Simulation summary

compound	functional	B-P distance to the leaving ligand in the reactant [Å]	total Wiberg-Mayer bond order to the leaving ligand	relaxed force constant of the bond that breaks [N/m]	Bader charge on the leaving ligand in the reactant [e]	electronic dissociation energy to unrelaxed fragments [kJ/mol]
gas-phase reaction BBr3(PMe3) → BBr3 + PMe3	PBE0-D3(BJ)	1.942	0.90	220	0.33	296